Calculated properties

Si, C substitutional paired with a Te substitutional by HSE (remark: shallow levels aren't counted) → highest stable charge state 1 e, min. stable charge state 0 e
Zn4SeS3 (P-43m, No. 215), migration of the Zn vacancy, ion charge: 2, path: the easiest by HSE06 on a learned potential's paths → activation barrier for hopping 1.08 eV
Mg4Te3S (Pmn21, No. 31), vacant S site, under the most favorable growth conditions for the defect by r2SCAN+rVV10 with HSE06 band edges (remark: further charges may be stable) → E_form (E_F at midgap) 1.21 eV
Sn0.625Rh0.375S (Pnma), random alloy by r2SCAN+rVV10 → ⟨d_NN(Sn–Sn)⟩ 3.07 Å, average nearest-neighbor distance d(Sn–Rh) 2.70 Å, average nearest-neighbor distance d(Sn–S) 2.66 Å, ⟨d_NN(Rh–Rh)⟩ 3.02 Å, average nearest-neighbor distance d(Rh–S) 2.39 Å
MgZr2F10 (C2/c, No. 15), neutral vacant Mg site, at the Mg-rich extreme by r²SCAN → formation energy E_f 13.83 eV
Sn3O4 (P21/c, No. 14), N-for-O substitution, 4e position (0.1, 0.2, 0.72), grown under conditions most conducive to this defect by r2SCAN+rVV10 with HSE06 band edges (remark: further charges may be stable) → defect formation energy of the 0 charge state for E_F at the valence band edge 2.42 eV, defect formation energy of the -1 charge state for E_F at the valence band edge 3.31 eV
chalcopyrite CuBSe2, Co-for-Cu substitution by r2SCAN with HSE06 band edges → photoluminescence linewidth at 300 K for recombination of a conduction-band electron with the defect in charge state +1 0.24 eV
(10-11) PbNb3S6 surface (P63/mcm, No. 193), S-terminated, with Nb, S and S beneath and, on the other side, S-terminated, with Nb, S and Pb beneath by r²SCAN → mean surface energy γ 1.16 J m-2, mean surface stress (f_xx + f_yy)/2 (tension positive) 0.2 N/m